{"formula": "zirconium oxide Zr3O", "sg": "R-3c", "case": "niobium at the zirconium position (NbZr), 1 in every 24 substituted", "xc": "r²SCAN", "electronic DOS in a window of about ±0.4 eV centered on the Fermi energy [states/eV per atom]": 0.555}
{"formula": "Sc-Ni-Ga compound ScNi4Ga", "sg": "Cmmm", "xc": "GGA-PBEsol", "electronic DOS in a window of about ±0.4 eV centered on the Fermi energy [states/eV per atom]": 0.688}
{"formula": "V5Mo4", "sg": "I4/mmm", "case": "neutral Mo-on-V antisite (next to 4 Mo and 4 V), 27-atom cell", "xc": "HSE06", "electronic DOS in a window of about ±0.4 eV centered on the Fermi energy [states/eV per atom]": 0.737}
{"formula": "Mn-Au-Zn compound MnAu5Zn2", "sg": "Pbam", "xc": "GGA-PBEsol", "electronic DOS in a window of about ±0.4 eV centered on the Fermi energy [states/eV per atom]": 0.414, "spin polarisation near the Fermi level [%]": -20.83, "largest local spin magnetic moment μ_spin [μB]": 3.806}
{"formula": "Ti2CGe", "sg": "R-3m", "case": "neutral C vacancy, 28-atom cell", "xc": "LDA", "electronic DOS in a window of about ±0.4 eV centered on the Fermi energy [states/eV per atom]": 0.574}
{"formula": "Ba-Ca-Al-Sn compound Ba4CaAl5Sn", "sg": "P-6m2", "case": "neutral barium vacancy (VBa) (14-fold site), supercell of 33 atoms", "xc": "HSE06", "electronic DOS in a window of about ±0.4 eV centered on the Fermi energy [states/eV per atom]": 0.371}
{"formula": "Hf3NbC4", "sg": "Cmmm", "case": "neutral Hf vacancy (site 1 of 2), 32-atom cell", "xc": "GGA-PBEsol", "remark": "doubtful: the cell's symmetry or starting geometry may have kept it from a lower structure", "electronic DOS in a window of about ±0.4 eV centered on the Fermi energy [states/eV per atom]": 0.244}
{"formula": "zirconium vanadium indium carbide Zr3VIn2C2", "sg": "P3m1", "xc": "GGA-PBEsol", "electronic DOS in a window of about ±0.4 eV centered on the Fermi energy [states/eV per atom]": 0.446}